First-principles data

Crystal  Case  Theory  Net spin on all the Cr atoms [electrons]  Net spin on all the O atoms [electrons]  Net spin on all the Zn atoms [electrons]
zinc oxide ZnO  Cr_Zn, q = +1, S = 3/2, approximate Cs symmetry  r2SCAN on HSE06 geometries  2.73  0.21  0.07